DFT results

PET-MAD-S 1.6 (machine-learned potential) run on scheelite-type barium tungsten oxide(001) slab, 12.9 Å film finished: surface energy σ = 0.46 J/m2
r2SCAN meta-GGA run on Sc3InAlN5(010) slab (Cm), 6.7 Å film (remark: doubtful: it includes the strain energy of another functional's geometry) finished: surface energy σ = 1.14 J/m2
MACE-MPA-0 (machine-learned potential) run on delta-Ni2Al3(10-10) slab, 10.5 Å film finished: surface energy σ = 2.09 J/m2
RPBE run on GeSiN2O(100) slab (P2_1), 9.7 Å film (remark: doubtful: it includes the strain energy of another functional's geometry) finished: surface energy σ = 1.48 J/m2
DFT (PBE) run on K4NaCl5(100) slab (C2/m), 6.4 Å film finished: surface energy σ = 0.42 J/m2
DFT (PBE) run on cubic tantalum monocarbide(001) slab, 11.2 Å film finished: surface energy σ = 1.57 J/m2 [experiment: TaC (phase not stated): mean surface energy = 1.29 J/m² (1373 K)]
DFT (PBE) run on rock-salt indium(III) nitride(001) slab, 9.3 Å film (remark: doubtful: it includes the strain energy of another functional's geometry) finished: surface energy σ = 0.68 J/m2
revPBE+D3(BJ) run on In2PSb(11-20) slab (P3m1), 8.9 Å film (remark: doubtful: it includes the strain energy of another functional's geometry) finished: surface energy σ = 0.58 J/m2
PET-OMAD-S (machine-learned potential) run on CdSb2(100) slab (Pna2_1), 22.7 Å film finished: surface energy σ = 0.24 J/m2
DFT (PBE) run on PtNiTe2(11-20) slab (R3m), 5.8 Å film (remark: doubtful: it includes the strain energy of another functional's geometry) finished: surface energy σ = 0.41 J/m2
MACE-MPA-0 (machine-learned potential) run on WN (P63mc), (10-10) surface, 9.9 Å film finished: surface energy σ = 1.82 J/m2
r2SCAN meta-GGA run on Pb5S3Se2 (Immm), (010) surface, 12.2 Å film finished: surface energy σ = 0.18 J/m2